baddeleyite-type tantalum oxynitride / G0W0 with the Wannier-Mott model (from r2SCAN) (remark: with the binding by the Wannier-Mott model) / energy of the lowest direct exciton by G0W0 and the Bethe-Salpeter equation: 3.14 eV
Zn3(BO3)(PO4) [Pna21] / G0W0 with the Bethe-Salpeter equation (from r2SCAN) / energy of the lowest direct exciton by G0W0 and the Bethe-Salpeter equation: 5.89 eV / calculated binding energy of the exciton that the optical gap counts: 0.51 eV
Zn(SH)Br [P6_3mc] / G0W0 with the Bethe-Salpeter equation (from r2SCAN) / energy of the lowest direct exciton by G0W0 and the Bethe-Salpeter equation: 4.62 eV / calculated binding energy of the exciton that the optical gap counts: 0.38 eV
Tl2SeS [Fmmm] / G0W0 with the Wannier-Mott model (from r2SCAN) (remark: with the binding by the Wannier-Mott model) / energy of the lowest direct exciton by G0W0 and the Bethe-Salpeter equation: 1.53 eV
In2SnO5 [Cmcm] / G0W0 with the Bethe-Salpeter equation (from r2SCAN) / energy of the lowest direct exciton by G0W0 and the Bethe-Salpeter equation: 3.31 eV / calculated binding energy of the exciton that the optical gap counts: 0.24 eV